Calculated properties

At the r²SCAN+rVV10 level, the reaction Sn-O + H2O → Sn-OH + H-O of one molecule with one Sn-O bond in amorphous-phase ZnSnO<sub>3</sub> (at one 2.02 Å bond picked for a low transition state, with the attacked Sn bonded to 5 O, and the leaving O to 1 Zn and 2 Sn at angles of 117° and 141° to the bond, with the molecule beside it, before it reacts) (remark: a learned potential made the glass; other bonds change too) shows a distance between the attacked Sn and the leaving O of 2.08 Å, a d(Sn–O) between the attacked atom and the O from the molecule of 2.93 Å, an O–H distance (O from the molecule, H the transferred atom) of 0.98 Å and an O(leaving)–H(transferred) distance of 2.29 Å.